Calculated properties

Task: estimate the rev-vdW-DF2 result for the band of the bend of OH bonded to Hf and Si (mixed with the Si-O stretch of OH bonded to Si; bend of OH bonded to Si; the higher in wavenumber of 2 such; 2 modes per cell) at the reacting site before the step Hf-O-H* + TiCl4 → Hf-O-TiCl3* + HCl (earlier: HfCl4 binds at O-H and loses Cl as HCl, then H2O replaces the grafted group's Cl with OH, releasing HCl (three times)) on OH-terminated α-cristobalite SiO₂(101) with 4.9 single Si-OH groups per nm² (1.6 nm² cell) (remark: not checked against measurements).
Answer: IR intensity per cell from the dynamic dipole normal to the surface 23 km/mol

Q: What does HSE06 ΔSCF on r2SCAN+rVV10 geometries give for a surface O atom (bonded to Ti, and to Ta of the adsorbate; accepting an H bond from O; 0.1 Å above the adsorbate-free surface's top heavy atom) beside the adsorbed product of the step O-H* + Ta(NMe2)5 → O-Ta(NMe2)4* + HNMe2 on hydroxylated anatase TiO2(001), with 4.7 terminal OH per nm² (coverage 0.78 per nm²) (remark: its lab check passed, but had no case like this; the real surface's full reconstruction is left out; the product may have lower forms)?
A: The O 1s BE (vs. E_vac of the adsorbate-free surface, one-point calibration to experiment) is 535.50 eV and the oxygen 1s core-electron binding energy shift (ΔCEBE) from the same level in the substrate is -0.25 eV.

Q: What does G0W0@ωB97X-D3(BJ)//ωB97X-D3(BJ) give for gaseous AlBr3(py) (name: tribromo(pyridine)aluminium)?
A: The ionization energy of occupied level 1, counted from the highest, degenerate levels grouped is 9.9 eV.

Task: estimate the DD-r2SCAN result for the (Mg_Al + Si_Al) complex in rhombohedral lanthanum aluminate (R3̄c) (in its lowest form at each charge) (remark: rough, as the host's stress is far from linear; the supercell may bias an open shell's anisotropy; not checked against measurements).
Answer: minimum eigenvalue of the elastic dipole tensor P(q = +2), electron chemical potential at the VBM (positive for a defect that expands the host) -1.9 eV, intermediate principal double-force moment of the defect (elastic dipole, positive = expansive), charge +2, Fermi level at the top of the valence band 6.0 eV and largest principal value of the elastic dipole tensor in charge state +2 with the Fermi level at the VBM (positive for lattice expansion) 12.2 eV

Q: What does LAK ΔSCF on r2SCAN geometries give for a Zr atom (bonded to 6 O at 2.07 to 2.31 Å and 1 F at 2.16 Å; bonded to the added F; 2.8 Å into the orthorhombic Hf0.5Zr0.5O2 from the electrode's outer plane that the polarization points towards) at interstitial F (1.1 Å outside the electrode's outer plane that the polarization points towards) in a stack of Hf₀.₅Zr₀.₅O₂ (orthorhombic) between TiN(111) contacts (remark: atoms' shifts narrowly missed their lab check; one small model of the interface; the stack's own moments are left out; without the defect, a final state screened by an electron from the metal, up to 1 eV under the poorly screened one; a final state screened by an electron from the metal, up to 1 eV under the poorly screened one)?
A: The ΔBE (Zr 3d, same atom, with defect minus without) is 0.54 eV.

Q: What does transition-state theory with Eckart tunneling on CCSD(T)//ωB97X-D3(BJ) give for the protolysis AlH(CH₃)₂ + CH₃C(O)OH → AlH(CH₃C(O)O)(CH₃) + CH₄ (gas phase) (remark: the same calculation in ωB97M-V missed its lab check on rates; in ωB97M-V at 300 °C it's limited by collisions, so only an upper bound; overstated, as the saddle lies below the reactants)?
A: The log10 of the high-pressure-limit rate constant (cm³ molecule⁻¹ s⁻¹) at 100 °C is -9.4, the log10 of the high-pressure-limit rate constant (cm³ molecule⁻¹ s⁻¹) at 200 °C is -9.3, the log10 of the high-pressure-limit rate constant (cm³ molecule⁻¹ s⁻¹) at 300 °C is -9.4 and the log10 of the high-pressure-limit rate constant (cm³ molecule⁻¹ s⁻¹) at 400 °C is -9.6.

Q: What does DD-PBE0 on HSE06 geometries give for the point defect Pd_Si in β-silicon nitride (P6₃/m) (charge 0, spin 1, about C1 symmetry, nucleus: N with 2 Si at 1.69 Å and 1 Pd at 1.95 Å, 1.95 Å from the atom with the most spin) (remark: the ground state is unsure)?
A: The ¹⁴N Fermi contact hyperfine constant is 5.91 MHz, the nitrogen-14 anisotropic hyperfine parameter (A∥ − a)/2 is 5.13 MHz and the Voronoi atomic spin population ρ is 0.184 electrons.

Task: estimate the r²SCAN result for an O atom (bonded to 2 In and 1 Ga; 3.53 Å from the defect) at an O vacancy (charge 0; the missing O was bonded to 2 Ga and 1 Zn; nearest metals Ga at 1.0 Å, Ga at 2.0 Å, Zn at 2.4 Å, Zn at 3.1 Å and Zn at 3.6 Å) in amorphous oxide with a metal composition of In:Ga:Zn = 1:3:6 (remark: such values missed their lab check; a learned potential made the glass).
Answer: oxygen-17 quadrupolar coupling C_Q 3.06 MHz and EFG asymmetry parameter η 0.63